Simulation summary

Mo2MgO7 [P2_1/c, monoclinic] / HSE06 / calculated bandgap: 5.11 eV
Rh2Y4N [Fd-3m, cubic] / r²SCAN / net spin moment: 0.00 μB per atom
SnPb3Te4(010) slab [Pmm2, orthorhombic] / r2SCAN+rVV10 (remark: perhaps lowered by a distortion) / surface energy per unit area: 0.43 J m-2
Au7Ni [Fm-3m, cubic] / revTPSS / net spin moment: 0.00 μB per atom
BaCu2Se2 [I4/mmm] / r²SCAN / formation enthalpy: -1.02 eV atom⁻¹
BaCu8In7O15F [Cm], (100) surface / r²SCAN (remark: may be polar) / surface energy per unit area: 0.71 J m-2
W6Zn10Mg10ON24Te [P3, trigonal] / r²SCAN / net spin moment: 0.00 μB per atom
SrK2O2 [Pbcn, orthorhombic] / r2SCAN+rVV10 / calculated density: 3.08 g/cc / energy above the lowest-energy combination of other phases: 103 meV atom⁻¹ / cohesive energy per atom: 3.74 eV atom⁻¹